DFT results

Formula, System, Functional, Remark, Result
α-cristobalite SiO2(101) with 4.9 single silanols per nm², "band of the rock of CH3 bonded to Si (mixed with the antisymmetric Si-C stretch of CH3 bonded to Si; the 3rd highest in wavenumber of 3 such; 2 modes per cell) at the reacting site before the step O-SiMe3* + HfCl4 → O-HfCl3* + SiMe3Cl (earlier: SiMe3(NMe2) binds at O-H and loses NMe2 as HNMe2), 1.6 nm² cell", r2SCAN+rVV10, "not checked against measurements; less sure, as it couples to atoms that were held", surface-normal component of the infrared intensity per cell 0.1 km/mol
otherwise clean Si(111)-2×2 with adatoms, "band of the Si-H stretch of SiH bonded to four Si (one mode per cell) at the reacting site before the step H* + H* → H2(g) (at an adatom and the nearest rest atom (Si-H and Ge-H)), 1.5 nm² cell", DFT-PBEsol, "not checked against measurements; rough, from few k-points", sum of the two in-plane components of the infrared intensity per cell 0.0 km/mol
(0001)-oriented β-Si3N4 with 6.0 OH and 6.0 NH surface species per nm², "band of the Si-O stretch of OH bonded to Si (mixed with the antisymmetric Si-N stretch of NH bonded to two Si; the lower in wavenumber of 2 such; 6 modes per cell), 1.5 nm² cell", rev-vdW-DF2, not checked against measurements, surface-normal component of the infrared intensity per cell 0.0 km/mol